Computed values

compound; space group; system; functional; result; measured
La2Ir4Sn3Sb; P-4m2; -; DFT (r2SCAN); "lattice parameter along the a axis 4.526 Å; length of lattice vector c 10.70 Å"; -
tetragonal NiFe; P4/nmm, #129; -; DFT (PBEsol); "lattice parameter along the a axis 2.453 Å; length of lattice vector c 7.193 Å; D_calc 8.792 g/cc; mean NN distance 2.453 Å; shortest interatomic distance d_min 2.453 Å"; NiFe (tetrataenite, P4/mmm): density 8.275 g/cm³ (calculated from cell)
Co2AlGe2; -; film, in (0001) orientation,, thickness ≈ 9 Å, indices referred to the ordered cell; DFT (PBEsol); "lattice parameter along the a axis 4.029 Å; mean NN distance 2.371 Å; thickness t measured between outermost atomic centres 7.899 Å"; -
Cu2InSn; Pmc21; -; DFT (PBEsol); "lattice parameter along the a axis 4.067 Å; b 5.230 Å; length of lattice vector c 6.548 Å; D_calc 8.598 g/cc; mean NN distance 2.597 Å; average distance d_avg from Sn to the 7 nearest atoms 2.773 Å"; -